First-principles data

When a vacuum-separated Hf0.5Zr0.5O2 (100) slab containing 6 cation planes and constructed from the nonpolar orthorhombic structure (space group Pbcn) ((hkl) in the 4.9 × 5.7 × 5.2 Å cell setting, Hf/Zr ordered in alternate planes, in-plane εxx = εyy = +3%, no adsorbates) is calculated with r2SCAN+rVV10 (remark: not checked against measurements), the longitudinal in-plane stress along the cell's 5.37 Å side in an equally strained bulk crystal (tension taken as positive) is 5.73 GPa, the in-plane stress σ orthogonal to the 5.37 Å cell vector (bulk reference at the same strain, + tensile, − compressive) is 3.90 GPa, the magnitude of the in-plane shear stress along the 5.37 Å cell edge in the bulk crystal at the same strain is 0.00 GPa, the tensile surface stress along the 5.37 Å in-plane lattice vector (compression negative) is -4.30 N/m, the surface stress τ transverse to the 5.37 Å unit-cell edge (τ > 0 tensile) is -1.55 N/m and the absolute in-plane shear surface stress parallel to the 5.37 Å cell edge is 0.05 N/m.